Relaxed structures from a DFT study of an ordered alloy with Y on 1 of 16 W sites in W (Im-3m); neutral W15Y cell of symmetry Pm-3m, in tension along [100]

They can include metastable forms, forms that only their symmetry keeps from distorting, and reference structures, such as a clean host or a free molecule. Many lattices were held, and may come from another functional.

The crystal with its guest (W15Y), relaxed in r2SCAN with the lattice free:
{"group": "Pm-3m", "cell": {"a": 6.388}, "sites": [["W", "1b", 0.5, 0.5, 0.5], ["W", "3c", 0, 0.5, 0.5], ["W", "3d", 0, 0, 0.5], ["W", "8g", 0.2546, 0.2546, 0.2546], ["Y", "1a", 0, 0, 0]]}

The crystal with its guest (W15Y), relaxed in r2SCAN with its tensile strain held at 1% and its other strains free:
{"group": "P4/mmm", "cell": {"a": 6.371, "c": 6.452}, "sites": [["W", "1b", 0, 0, 0.5], ["W", "1c", 0.5, 0.5, 0], ["W", "1d", 0.5, 0.5, 0.5], ["W", "2e", 0, 0.5, 0.5], ["W", "2f", 0, 0.5, 0], ["W", "8r", 0.2545, 0.2545, 0.2549], ["Y", "1a", 0, 0, 0]]}

The crystal with its guest (W15Y), relaxed in r2SCAN with its tensile strain held at 2.5% and its other strains free:
{"group": "P4/mmm", "cell": {"a": 6.345, "c": 6.548}, "sites": [["W", "1b", 0, 0, 0.5], ["W", "1c", 0.5, 0.5, 0], ["W", "1d", 0.5, 0.5, 0.5], ["W", "2e", 0, 0.5, 0.5], ["W", "2f", 0, 0.5, 0], ["W", "8r", 0.2545, 0.2545, 0.2553], ["Y", "1a", 0, 0, 0]]}

The crystal with its guest (W15Y), relaxed in r2SCAN with its tensile strain held at 5% and its other strains free:
{"group": "P4/mmm", "cell": {"a": 6.304, "c": 6.708}, "sites": [["W", "1b", 0, 0, 0.5], ["W", "1c", 0.5, 0.5, 0], ["W", "1d", 0.5, 0.5, 0.5], ["W", "2e", 0, 0.5, 0.5], ["W", "2f", 0, 0.5, 0], ["W", "8r", 0.2544, 0.2544, 0.2562], ["Y", "1a", 0, 0, 0]]}

The crystal with its guest (W15Y), relaxed in r2SCAN with its tensile strain held at 7.5% and its other strains free:
{"group": "P4/mmm", "cell": {"a": 6.261, "c": 6.868}, "sites": [["W", "1b", 0, 0, 0.5], ["W", "1c", 0.5, 0.5, 0], ["W", "1d", 0.5, 0.5, 0.5], ["W", "2e", 0, 0.5, 0.5], ["W", "2f", 0, 0.5, 0], ["W", "8r", 0.2543, 0.2543, 0.2573], ["Y", "1a", 0, 0, 0]]}

The crystal with its guest (W15Y), relaxed in r2SCAN with its tensile strain held at 10% and its other strains free:
{"group": "P4/mmm", "cell": {"a": 6.214, "c": 7.027}, "sites": [["W", "1b", 0, 0, 0.5], ["W", "1c", 0.5, 0.5, 0], ["W", "1d", 0.5, 0.5, 0.5], ["W", "2e", 0, 0.5, 0.5], ["W", "2f", 0, 0.5, 0], ["W", "8r", 0.2541, 0.2541, 0.2588], ["Y", "1a", 0, 0, 0]]}

The crystal with its guest (W15Y), relaxed in r2SCAN with its tensile strain held at 12.5% and its other strains free:
{"group": "P4/mmm", "cell": {"a": 6.165, "c": 7.187}, "sites": [["W", "1b", 0, 0, 0.5], ["W", "1c", 0.5, 0.5, 0], ["W", "1d", 0.5, 0.5, 0.5], ["W", "2e", 0, 0.5, 0.5], ["W", "2f", 0, 0.5, 0], ["W", "8r", 0.254, 0.254, 0.261], ["Y", "1a", 0, 0, 0]]}

The crystal with its guest (W15Y), relaxed in r2SCAN with its tensile strain held at 17.5% and its other strains free:
{"group": "P4/mmm", "cell": {"a": 6.064, "c": 7.506}, "sites": [["W", "1b", 0, 0, 0.5], ["W", "1c", 0.5, 0.5, 0], ["W", "1d", 0.5, 0.5, 0.5], ["W", "2e", 0, 0.5, 0.5], ["W", "2f", 0, 0.5, 0], ["W", "8r", 0.254, 0.254, 0.2673], ["Y", "1a", 0, 0, 0]]}

The crystal with its guest (W15Y), relaxed in r2SCAN with its tensile strain held at 15% and its other strains free:
{"group": "P4/mmm", "cell": {"a": 6.116, "c": 7.347}, "sites": [["W", "1b", 0, 0, 0.5], ["W", "1c", 0.5, 0.5, 0], ["W", "1d", 0.5, 0.5, 0.5], ["W", "2e", 0, 0.5, 0.5], ["W", "2f", 0, 0.5, 0], ["W", "8r", 0.254, 0.254, 0.2641], ["Y", "1a", 0, 0, 0]]}

The crystal with its guest (W15Y), relaxed in PBEsol with the lattice free:
{"group": "Pm-3m", "cell": {"a": 6.357}, "sites": [["W", "1b", 0.5, 0.5, 0.5], ["W", "3c", 0, 0.5, 0.5], ["W", "3d", 0, 0, 0.5], ["W", "8g", 0.2541, 0.2541, 0.2541], ["Y", "1a", 0, 0, 0]]}

The crystal with its guest (W15Y), relaxed in PBEsol with its tensile strain held at 1% and its other strains free:
{"group": "P4/mmm", "cell": {"a": 6.339, "c": 6.421}, "sites": [["W", "1b", 0, 0, 0.5], ["W", "1c", 0.5, 0.5, 0], ["W", "1d", 0.5, 0.5, 0.5], ["W", "2e", 0, 0.5, 0.5], ["W", "2f", 0, 0.5, 0], ["W", "8r", 0.2541, 0.2541, 0.2544], ["Y", "1a", 0, 0, 0]]}

The crystal with its guest (W15Y), relaxed in PBEsol with its tensile strain held at 2.5% and its other strains free:
{"group": "P4/mmm", "cell": {"a": 6.314, "c": 6.516}, "sites": [["W", "1b", 0, 0, 0.5], ["W", "1c", 0.5, 0.5, 0], ["W", "1d", 0.5, 0.5, 0.5], ["W", "2e", 0, 0.5, 0.5], ["W", "2f", 0, 0.5, 0], ["W", "8r", 0.254, 0.254, 0.2548], ["Y", "1a", 0, 0, 0]]}

The crystal with its guest (W15Y), relaxed in PBEsol with its tensile strain held at 5% and its other strains free:
{"group": "P4/mmm", "cell": {"a": 6.271, "c": 6.675}, "sites": [["W", "1b", 0, 0, 0.5], ["W", "1c", 0.5, 0.5, 0], ["W", "1d", 0.5, 0.5, 0.5], ["W", "2e", 0, 0.5, 0.5], ["W", "2f", 0, 0.5, 0], ["W", "8r", 0.254, 0.254, 0.2556], ["Y", "1a", 0, 0, 0]]}

The crystal with its guest (W15Y), relaxed in PBEsol with its tensile strain held at 7.5% and its other strains free:
{"group": "P4/mmm", "cell": {"a": 6.226, "c": 6.834}, "sites": [["W", "1b", 0, 0, 0.5], ["W", "1c", 0.5, 0.5, 0], ["W", "1d", 0.5, 0.5, 0.5], ["W", "2e", 0, 0.5, 0.5], ["W", "2f", 0, 0.5, 0], ["W", "8r", 0.2538, 0.2538, 0.2568], ["Y", "1a", 0, 0, 0]]}

The crystal with its guest (W15Y), relaxed in PBEsol with its tensile strain held at 10% and its other strains free:
{"group": "P4/mmm", "cell": {"a": 6.179, "c": 6.993}, "sites": [["W", "1b", 0, 0, 0.5], ["W", "1c", 0.5, 0.5, 0], ["W", "1d", 0.5, 0.5, 0.5], ["W", "2e", 0, 0.5, 0.5], ["W", "2f", 0, 0.5, 0], ["W", "8r", 0.2537, 0.2537, 0.2584], ["Y", "1a", 0, 0, 0]]}

The crystal with its guest (W15Y), relaxed in PBEsol with its tensile strain held at 12.5% and its other strains free:
{"group": "P4/mmm", "cell": {"a": 6.129, "c": 7.152}, "sites": [["W", "1b", 0, 0, 0.5], ["W", "1c", 0.5, 0.5, 0], ["W", "1d", 0.5, 0.5, 0.5], ["W", "2e", 0, 0.5, 0.5], ["W", "2f", 0, 0.5, 0], ["W", "8r", 0.2536, 0.2536, 0.2609], ["Y", "1a", 0, 0, 0]]}

The crystal with its guest (W15Y), relaxed in PBEsol with its tensile strain held at 17.5% and its other strains free:
{"group": "P4/mmm", "cell": {"a": 6.026, "c": 7.47}, "sites": [["W", "1b", 0, 0, 0.5], ["W", "1c", 0.5, 0.5, 0], ["W", "1d", 0.5, 0.5, 0.5], ["W", "2e", 0, 0.5, 0.5], ["W", "2f", 0, 0.5, 0], ["W", "8r", 0.2538, 0.2538, 0.2672], ["Y", "1a", 0, 0, 0]]}

The crystal with its guest (W15Y), relaxed in PBEsol with its tensile strain held at 15% and its other strains free:
{"group": "P4/mmm", "cell": {"a": 6.078, "c": 7.311}, "sites": [["W", "1b", 0, 0, 0.5], ["W", "1c", 0.5, 0.5, 0], ["W", "1d", 0.5, 0.5, 0.5], ["W", "2e", 0, 0.5, 0.5], ["W", "2f", 0, 0.5, 0], ["W", "8r", 0.2537, 0.2537, 0.2642], ["Y", "1a", 0, 0, 0]]}

The crystal with its guest (W15Y), relaxed in RPBE with the lattice free:
{"group": "Pm-3m", "cell": {"a": 6.447}, "sites": [["W", "1b", 0.5, 0.5, 0.5], ["W", "3c", 0, 0.5, 0.5], ["W", "3d", 0, 0, 0.5], ["W", "8g", 0.2545, 0.2545, 0.2545], ["Y", "1a", 0, 0, 0]]}

The crystal with its guest (W15Y), relaxed in RPBE with its tensile strain held at 1% and its other strains free:
{"group": "P4/mmm", "cell": {"a": 6.429, "c": 6.512}, "sites": [["W", "1b", 0, 0, 0.5], ["W", "1c", 0.5, 0.5, 0], ["W", "1d", 0.5, 0.5, 0.5], ["W", "2e", 0, 0.5, 0.5], ["W", "2f", 0, 0.5, 0], ["W", "8r", 0.2545, 0.2545, 0.2548], ["Y", "1a", 0, 0, 0]]}

The crystal with its guest (W15Y), relaxed in RPBE with its tensile strain held at 2.5% and its other strains free:
{"group": "P4/mmm", "cell": {"a": 6.403, "c": 6.609}, "sites": [["W", "1b", 0, 0, 0.5], ["W", "1c", 0.5, 0.5, 0], ["W", "1d", 0.5, 0.5, 0.5], ["W", "2e", 0, 0.5, 0.5], ["W", "2f", 0, 0.5, 0], ["W", "8r", 0.2545, 0.2545, 0.2553], ["Y", "1a", 0, 0, 0]]}

The crystal with its guest (W15Y), relaxed in RPBE with its tensile strain held at 5% and its other strains free:
{"group": "P4/mmm", "cell": {"a": 6.361, "c": 6.77}, "sites": [["W", "1b", 0, 0, 0.5], ["W", "1c", 0.5, 0.5, 0], ["W", "1d", 0.5, 0.5, 0.5], ["W", "2e", 0, 0.5, 0.5], ["W", "2f", 0, 0.5, 0], ["W", "8r", 0.2543, 0.2543, 0.2562], ["Y", "1a", 0, 0, 0]]}

The crystal with its guest (W15Y), relaxed in RPBE with its tensile strain held at 7.5% and its other strains free:
{"group": "P4/mmm", "cell": {"a": 6.316, "c": 6.931}, "sites": [["W", "1b", 0, 0, 0.5], ["W", "1c", 0.5, 0.5, 0], ["W", "1d", 0.5, 0.5, 0.5], ["W", "2e", 0, 0.5, 0.5], ["W", "2f", 0, 0.5, 0], ["W", "8r", 0.2542, 0.2542, 0.2574], ["Y", "1a", 0, 0, 0]]}

The crystal with its guest (W15Y), relaxed in RPBE with its tensile strain held at 10% and its other strains free:
{"group": "P4/mmm", "cell": {"a": 6.268, "c": 7.092}, "sites": [["W", "1b", 0, 0, 0.5], ["W", "1c", 0.5, 0.5, 0], ["W", "1d", 0.5, 0.5, 0.5], ["W", "2e", 0, 0.5, 0.5], ["W", "2f", 0, 0.5, 0], ["W", "8r", 0.254, 0.254, 0.259], ["Y", "1a", 0, 0, 0]]}

The crystal with its guest (W15Y), relaxed in RPBE with its tensile strain held at 12.5% and its other strains free:
{"group": "P4/mmm", "cell": {"a": 6.218, "c": 7.253}, "sites": [["W", "1b", 0, 0, 0.5], ["W", "1c", 0.5, 0.5, 0], ["W", "1d", 0.5, 0.5, 0.5], ["W", "2e", 0, 0.5, 0.5], ["W", "2f", 0, 0.5, 0], ["W", "8r", 0.254, 0.254, 0.2615], ["Y", "1a", 0, 0, 0]]}

The crystal with its guest (W15Y), relaxed in RPBE with its tensile strain held at 17.5% and its other strains free:
{"group": "P4/mmm", "cell": {"a": 6.113, "c": 7.576}, "sites": [["W", "1b", 0, 0, 0.5], ["W", "1c", 0.5, 0.5, 0], ["W", "1d", 0.5, 0.5, 0.5], ["W", "2e", 0, 0.5, 0.5], ["W", "2f", 0, 0.5, 0], ["W", "8r", 0.254, 0.254, 0.2678], ["Y", "1a", 0, 0, 0]]}

The crystal with its guest (W15Y), relaxed in RPBE with its tensile strain held at 15% and its other strains free:
{"group": "P4/mmm", "cell": {"a": 6.166, "c": 7.415}, "sites": [["W", "1b", 0, 0, 0.5], ["W", "1c", 0.5, 0.5, 0], ["W", "1d", 0.5, 0.5, 0.5], ["W", "2e", 0, 0.5, 0.5], ["W", "2f", 0, 0.5, 0], ["W", "8r", 0.254, 0.254, 0.2646], ["Y", "1a", 0, 0, 0]]}
